Al-doped β-Ga$_{2}$O$_{3}$ (C2/m, 4.17% of Ga sites substituted, 1.6×10²¹ cm⁻³), neutral dopants periodically arranged on C$_{s}$ sites with 6-fold oxygen coordination, undoped lattice constants from r2SCAN, SOC omitted / TASK on r2SCAN geometries (remark: the same calculation in HSE06 missed its lab check; another form is close in energy, and other methods may prefer it) / theoretical dopant-induced band-gap change ΔE$_{g}$ between host-derived band edges 0.031 eV
zinc-blende indium monophosphide, Ge substituting for P (Ge$_\text{P}$), defects of charge -1, ignoring scattering from mobile carriers / PBEsol (partly with r2SCAN force constants) + T-matrix and Boltzmann transport (remark: the same calculation in r2SCAN missed its lab check on dopants that give free carriers; the defect's scattering is probably a little low) / phonon thermal conductivity at 300 K and a defect density of 1 × 10¹⁷ cm⁻³ 51.0 W/(m K) / κ$_{lat}$(300 K) at a defect concentration of 1×10¹⁸ cm⁻³ 50.3 W/(m K) / lattice thermal conductivity (LTC) with 1 × 10^19 defects/cm^3 at T = 300 K 44.7 W/(m K) / lattice thermal conductivity at 300 K for a defect concentration of 1 × 10²⁰ cm⁻³ 29.1 W/(m K) / lattice part of the thermal conductivity at 300 K with 1 × 10²¹ defects per cm³ 15.5 W/(m K)
Ba$_{3}$Ge$_{5}$ (#63), r2SCAN-optimized geometry with lattice parameters b < a < c / HSE06 + Boltzmann transport with a constant mean free path (remark: not checked against measurements) / transverse orbital magnetoresistance Δρ/ρ at Bλ = 100 T nm (averaged over three axes) 2.3 % / transverse orbital magnetoresistance Δρ/ρ at Bλ = 1000 T nm (averaged over three axes) 61 % / longitudinal orbital MR (three-axis average, field × mean free path = 100 T nm) 1.2 % / longitudinal orbital MR (three-axis average, field × mean free path = 1000 T nm) 23 %
AlH⁻ + AsH$_{3}$ channel of dissociative attachment to AlH(AsH$_{3}$) in the gas phase / B2GP-PLYP-D3(BJ)//ωB97X-D3(BJ) (remark: not checked against measurements; the neutral has a lower form) / thermochemical reaction threshold ΔE(0 K) 0.08 eV
Ca-substituted Ruddlesden-Popper Sr$_{2}$TiO$_{4}$ (1 Ca on Sr sites per 4 f.u.), stress-free, space group Cm, the ideal Ruddlesden-Popper cell's axes a ≤ b, single domain at 0 K and fixed strain / PBEsol (remark: the same calculation in r2SCAN+rVV10 missed its lab check; the cell is polar, so this may be a frozen ferroelectric's response) / orientationally averaged static dielectric constant 59.9 / static k-value in the a direction 84.5 / static dielectric constant along b 74.4 / static permittivity parallel to the c axis 20.8
wurtzite zinc monoxide, interstitial N (N$_\text{i}$), most stable geometry for each charge state / DD-r2SCAN (remark: not checked against measurements) / relaxation volume ΔV$_{rel}$ of the 0 charge state 11.6 Å3 / strain derivative of the formation energy in charge state 0 under tensile biaxial strain in the (001) plane -128 meV/% / strain sensitivity of the defect formation energy under [100] uniaxial tensile stress, signed minimum over orientations (q = 0) -47 meV/% / strain derivative of the defect formation energy for uniaxial stress along [100] (tensile strain positive), charge state 0, maximum over defect orientations -12 meV/%
wurtzite gallium mononitride, Ce substituting for Ga (Ce$_\text{Ga}$) / DD-RSH-CAM (remark: not checked against measurements) / 0–0 transition energy for hole capture starting from charge state 0 2.54 eV / reorganisation energy λ for hole capture by a centre of charge 0 0.81 eV / avg. phonon energy (h⁺ capture at q = 0) 78 meV / lower bound to the Huang-Rhys S factor for hole capture at a centre in charge state 0 10.3 / classical NMP hole-capture barrier (initial charge state 0) 0.92 eV / peak emission energy E$_{em}$ for hole capture at charge 0 (if radiative) 1.73 eV
gaseous RhS2, name: rhodium disulfide / ωB97X-D3(BJ) (remark: a ground state's spin is unsure; a species has a lower, rearranged form) / harmonic wave number ν̃ of vibration 1 of 3 in order of increasing energy 158 cm⁻¹ / harmonic wave number ν̃ of vibration 2 of 3 in order of increasing energy 462 cm⁻¹ / harmonic wave number ν̃ of vibration 3 of 3 in order of increasing energy 538 cm⁻¹
AlIn$_{3}$As$_{4}$ (#215), Ni substituting for Al (Ni$_\text{Al}$), ordered alloy, elemental reference states for all atomic chemical potentials / rev-vdW-DF2 with HSE06 band edges (remark: not checked against measurements) / formation energy (E$_{F}$ = E$_{g}$/2) 2.05 eV / ground-state defect charge for E$_{F}$ − E$_{V}$ = E$_{g}$/2 0.00 e
low-density amorphous structure of InGaZnO$_{4}$ at 5.53 grams per cubic centimetre, In atom (bonded to 5 O at 2.03 to 2.16 Å), quenched structure 8, no defects / LAK on r2SCAN geometries (remark: such values missed their lab check, which had only other elements; a learned potential made the glass; the sign means little, as η is near 1) / ¹¹⁵In quadrupolar coupling constant C_Q -194 MHz
gas-phase dissociation Mg(thd)2⁻ → Mg(thd)⁻ + thd, thd: 2,2,6,6-tetramethyl-3,5-heptanedionato / ωB97M-V//ωB97X-D3(BJ) (remark: not checked against measurements) / D(0 K) 5.03 eV
Si(100)-(2×1), with one OH and one H on each dimer, and every OH on the same side of the row, Cl atom (bonded to Hf; one of 4 alike) of intact adsorbed HfCl4, coverage 0.85 per nm² / r2SCAN+rVV10 / interatomic distance between bonded Cl and Hf atoms 2.37 Å / height along the surface normal, measured from the adsorbate-free slab's topmost heavy atom 1.3 Å
InRhCa (#62), r2SCAN-optimized geometry with lattice parameters b < a < c / r2SCAN / ballistic conductance per unit area across the (111) plane 0.528 ×10¹⁵ S/m²
O⁺ + Ag + 2e⁻ channel in the electron ionization of gas-phase AgO / ωB97M-V//ωB97X-D3(BJ) (remark: not checked against measurements; unsure, as CCSD(T) disagrees) / thermochemical reaction threshold ΔE(0 K) 15.89 eV
surface reaction Cl$_{2}$* → 2 Cl* over the Si-terminated (111) plane of CoSi$_{2}$ / r2SCAN+rVV10//rev-vdW-DF2 (remark: the same calculation in rev-vdW-DF2 missed its lab check; no saddle, as the path falls straight to the products; a reactant or product has no intact minimum) / E$_{a}$,app along the proposed path (gas-phase reactant as reference) -0.49 eV
Cr substituting for Mo in free-standing monolayer 2H-MoSe$_{2}$ / HSE06 / charge state with the lowest formation energy at midgap E$_{F}$ 0.00 e / stable charge state, max. 0.00 e / minimum stable charge state -1 e